{"formula": "bcc W(110) with a thin SiO2 capping layer made by melt-quenching", "case": "40 atoms/nm² layer, averaged over 2 samples, 114 Å² surface cell", "xc": "r²SCAN", "remark": "not checked against measurements; a learned potential made the layer", "fraction of reflected electrons that keep their in-plane wavevector": 0.38, "fraction of electrons reflected into another band": 0.36}
{"formula": "strontium-doped tetragonal Hf0.5Zr0.5O2 (space group P42/nmc) with Sr on 3.12% of its cation sites and compensating vacancies on 1.56% of its O sites", "case": "no applied stress, one SQS realization with cell contents Zr16Hf15SrO63", "xc": "r²SCAN", "remark": "not checked against measurements; the tetragonal cell is distorted, and is tetragonal only on average", "theoretical band gap (counting any defect levels) [eV]": 4.5}
{"formula": "β-Ga2O3", "sg": "C2/m", "case": "Sc on Ga's site, on the 4i site with 6 O neighbours at a mean 2.00 Å", "xc": "r²SCAN with HSE06 band edges", "only stable charge [e]": 0.00}
{"formula": "scission of the Si-N bond of Si(OH)3-NH2 (a Si3N4 model cluster) by H2PO4⁻ in aqueous solution", "case": "3 additional explicit water molecules, 1 M etchant, associative mechanism", "xc": "ωB97M-V/SMD//B3LYP-D4", "remark": "this method missed its lab check; ωB97M-V's Si-N barriers are far below those from measured etch rates", "gas-phase electronic part of the Gibbs energy barrier at 25 °C [kJ/mol]": 62.5, "continuum solvation part of the Gibbs energy barrier at 25 °C [kJ/mol]": -33.4, "zero-point part of the Gibbs energy barrier at 25 °C [kJ/mol]": -4.7, "thermal enthalpy part of the Gibbs energy barrier at 25 °C [kJ/mol]": -0.6, "entropic (-TΔS) part of the Gibbs energy barrier at 25 °C [kJ/mol]": 2.9}